Simulation summary

DD-PBE0 on HSE06 geometries predicts that a Pb-on-Zr substitution (Pb<sub>Zr</sub>) in baddeleyite (ZrO<sub>2</sub>) (charge -1, spin 1/2, about C1 symmetry, nucleus: Pb with 7 O at 2.17 to 2.48 Å, part of the defect and with the most spin) (remark: this charge is never the stable one; the isotropic part lacks core polarization) has an A<sub>iso</sub>(²⁰⁷Pb) of 41927 MHz and an anisotropic ²⁰⁷Pb hyperfine constant b (A∥ = a + 2b) of 22.2 MHz.